Compound; Symmetry; Case; Functional; Remark; Result
first intermediate in the aqueous cleavage of the Si-O bond of Si(OH)3-OPO(OH)2 (a cluster model of phosphosilicate glass) by H2F3⁻; -; "3 further explicit waters, etchant at 1 mol/L, associative path; at this point: adduct"; ωB97M-V/SMD//B3LYP-D4; -; "Si-O Wiberg bond order (bond to the leaving group) 0.62; intrinsic atomic orbital charge on the central Si 1.93 e; intrinsic atomic orbital charge on the leaving O -0.98 e; Si-F Wiberg bond order (new bond) 0.50"
alpha-GaN; -; defect pair of substitutional sulfur on the nitrogen site and substitutional tin on the gallium site, μ_tot(q = +2) = 0 μB, μ_tot(q = +1) = 1 μB, q = +2 in a metastable atomic configuration; r2SCAN; "the pair isn't bound at some charges; from an extrapolated curve; such barriers missed their lab check, and real ones can be far lower"; "classical capture barrier from the configuration-coordinate curves (electron capture at charge +2) 0.16 eV; Marcus capture barrier (electron capture at charge +2) 0.17 eV; Marcus capture barrier (hole capture at charge +1) 0.89 eV"
single CO2 on free-standing 1L h-BN (one molecule) with a 13-atom vacancy of the three hexagons about one B, each of the 9 rim atoms bonded to one H; -; -; RPBE-D3(0) on r2SCAN+rVV10 geometries; "r2SCAN+rVV10 missed its lab check on the few such cases measured; partly strain, at r2SCAN+rVV10's lattice constant"; barrier to pass through the sheet from its physisorption well 0.014 eV
reaction Ru(C2H5)Cp(CO)2* → Ru(C2H4)Cp(CO)2* + H* on Ru(10-15) precovered with 1.8 (Cp) per nm²; -; surface cell area 1.69 nm²; rev-vdW-DF2; "this method missed its lab check on clean surfaces' barriers; the barrier may be far too high, as the path may not begin at the reactant's lowest pose"; "activation barrier from the adsorbed reactant 1.14 eV; energy of the transition state relative to the gas-phase reactant -2.00 eV"
α-quartz SiO2(10-10) with 7.6 vicinal silanols per nm², after adsorbing 6.1 HCl per nm²; -; 1.31 nm² cell; r2SCAN+rVV10; -; number of broken back bonds in the cell 0
antipolar orthorhombic (Pbca) ZrO2 co-doped with 6.25 cat.% La and 6.25 cat.% Nb; -; coherent with the (001) plane of the polar phase at -2% biaxial strain, in its own most stable orientation, one SQS supercell (Zr28La2Nb2O64); LDA; not checked against measurements; "shortest edge of the pseudocubic cell 4.951 Å; middle edge of the pseudocubic cell 5.126 Å; longest edge of the pseudocubic cell 5.233 Å"
amorphous GaZnO_x (Ga/Zn = 5/1); -; "Ga atom (bonded to 5 O; 3.57 Å from the defect) at interstitial H (charge -1; as H on metal; nearest metals Ga at 1.5 Å, Zn at 2.1 Å, Ga at 2.5 Å, Ga at 2.8 Å and Ga at 2.9 Å)"; HSE06 on r2SCAN geometries; "such values missed their lab check; a learned potential made the glass; usually not the lowest form at this charge"; quadrupole coupling C_Q of ⁷¹Ga -18.1 MHz
zinc-doped anatase TiO2 (8 f.u. cell, 1 Ti → Zn, 1 additional Zn inserted interstitially); -; minimum-energy configuration among those examined, at zero applied stress; r2SCAN+rVV10; "this method missed its lab check; functionals give different forms of the rutile cell; these methods wrongly put other TiO2 phases below rutile"; energy relative to the rutile phase 2.0 meV per formula unit
4H-SiC; P63mc; As on Si's site next to N on C's site, in its lowest form at each charge; HSE06; "a charge isn't stable at this strain; not checked against measurements"; "change in formation energy at a hydrostatic volume change of -1.5% (charge +1, Fermi level at the valence band top) 65 meV; change in formation energy at -2% biaxial strain in the (001) plane (charge +1, Fermi level at the valence band top) 299 meV"
a free-standing (100) film of 4 cation layers cut from cubic (fluorite, Fm-3m) CeO2; -; bare; r2SCAN+rVV10; not checked against measurements; "surface stress along the cell's 5.43 Å edge (positive if tensile) 1.17 N/m; surface stress perpendicular to the cell's 5.43 Å edge (positive if tensile) 1.17 N/m; magnitude of the shear surface stress along the cell's 5.43 Å edge 4.07 N/m"
3C-GaP; -; defect pair of substitutional oxygen on the phosphorus site and substitutional zinc on the gallium site, charge -1, spin 1/2, about Cs symmetry, nucleus: Ga with 4 P at 2.36 to 2.37 Å, 3.94 Å from the atom with the most spin; HSE06; "this charge is never the stable one; the isotropic part lacks core polarization"; "isotropic ⁶⁹Ga hyperfine coupling a 116 MHz; axial ⁶⁹Ga hyperfine coupling b (A∥ = a + 2b) 5.16 MHz"
reaction CoH(PF3)4* → CoH(PF3)3* + PF3* on Si-terminated CoSi2(111) precovered with 4.0 CH3 per nm²; -; surface cell area 1.49 nm²; rev-vdW-DF2; "the barrier may be too high, as the path starts above the reactants' lowest state; the layer rearranges into a higher form than its reference, and a lower one may exist"; "Co-P distance in the transition state (breaking bond) 3.36 Å; magnitude of the transition state's imaginary frequency (rigid slab) 36 cm-1; net Bader charge on the adsorbate in the transition state -0.69 e; zero-point correction to the forward barrier -0.12 eV"
near-interface V_S, amorphous HfO2 on 1L MoS2; -; 1.5 Å into the monolayer MoS2 from interface 2, total charge 0, reaction: the S vacancy + H2 → 2 H on its cations; HISS; "one path at one site in one model; not checked against measurements"; "energy of the initial state relative to the neutral site alone and H2 in the gas 0.11 eV; energy of the final state relative to the neutral site alone and H2 in the gas -0.36 eV"
clean MgO(100); -; "surface Mg atom (bonded to 5 O, and to F of the adsorbate; level with the adsorbate-free surface's top heavy atom; one of 3 alike) beside intact adsorbed hexafluorobutadiene, adsorbed at an areal density of 0.71/nm²"; r2SCAN ΔSCF on r2SCAN+rVV10 geometries; "its lab check passed, but had no case like this; its calibration, in a metal, may not carry over; at best metastable, as a reacted form is lower"; core-level Mg 2p3/2 binding energy (from the vacuum level of the adsorbate-free surface, calibrated to one measured line) 54.06 eV
gas-phase reaction SiBr3F + HF → SiBr2F2 + HBr; -; -; transition-state theory with Eckart tunneling on r2SCAN-D4//ωB97X-D3(BJ); the same calculation in ωB97M-V missed its lab check on rates; "log10 of the rate constant in cm³ molecule⁻¹ s⁻¹ (100 °C, high-pressure limit) -26.9; log10 of the rate constant in cm³ molecule⁻¹ s⁻¹ (200 °C, high-pressure limit) -24.0; log10 of the rate constant in cm³ molecule⁻¹ s⁻¹ (300 °C, high-pressure limit) -22.1; log10 of the rate constant in cm³ molecule⁻¹ s⁻¹ (400 °C, high-pressure limit) -20.7"
the gas-phase protolysis Al(CH3)3 + (CH3)2NNH2 → Al(CH3N(CH3)NH)(CH3)2 + CH4; -; -; transition-state theory with Eckart tunneling on ωB97M-V//ωB97X-D3(BJ); this method missed its lab check on rates; "log10 of the rate constant in cm³ molecule⁻¹ s⁻¹ (100 °C, high-pressure limit) -16.9; log10 of the rate constant in cm³ molecule⁻¹ s⁻¹ (200 °C, high-pressure limit) -16.6; log10 of the rate constant in cm³ molecule⁻¹ s⁻¹ (300 °C, high-pressure limit) -16.3; log10 of the rate constant in cm³ molecule⁻¹ s⁻¹ (400 °C, high-pressure limit) -16.0"